Calculated properties

| compound | symmetry | case | functional | remark | surface energy [J/m2] | expt. |
|---|---|---|---|---|---|---|
| alpha-quartz germanium dioxide(0001) surface | - | t_film = 9.5 Å | PBEsol+SOC | - | 0.62 | - |
| hexagonal close-packed platinum(11-20) surface | - | t_film = 5.5 Å | PET-OMat-S (machine-learned potential) | - | 1.66 | Pt (phase not stated): mean surface energy = 2.28 J/m² (at melting point) |
| alpha-zirconium(0001) surface | - | t_film = 10.2 Å | EAM (force field) | - | 1.28 | Zr (α (hcp), P63/mmc): mean surface energy = 1.9 J/m² |
| Al2GaAs3 | I-4m2 | (100) surface, 8.0 Å film | PET-MAD-S 1.6 (machine-learned potential) | - | 0.79 | - |
| HgTe₂Zn(11-20) surface | R3m | t_film = 4.5 Å | DFT (PBE) | - | 0.11 | - |
| CoGe₂Ir(001) surface | P2₁ | t_film = 9.6 Å | DFT (PBE) | doubtful: it includes the strain energy of another functional's geometry | 1.04 | - |
| LaP₂Ru₂(101) surface | I4/mmm | t_film = 11.3 Å | DFT (PBEsol) | - | 1.74 | - |
| AgCo3 | Pm-3m | (111) surface, 4.3 Å film | PET-OMat-S (machine-learned potential) | - | 1.36 | - |
| As₂ScY(110) surface | P4/mmm | t_film = 8.4 Å | PET-MAD-S 1.6 (machine-learned potential) | - | 0.74 | - |
| As₃Ga₂In₂Sb(11-20) surface | R3m | t_film = 8.5 Å | DFT (r2SCAN) | doubtful: it includes the strain energy of another functional's geometry | 0.54 | - |
| zincblende cadmium telluride(110) surface | - | t_film = 4.7 Å | revPBE+D3(BJ) | doubtful: it includes the strain energy of another functional's geometry | 0.38 | - |
| alpha-quartz silica(0001) surface | P3₂21 | t_film = 10.9 Å | PBEsol+D3 | doubtful: it includes the strain energy of another functional's geometry | 2.55 | SiO2 (quartz, P3121): mean surface energy = 0.78 J/m² (powder) |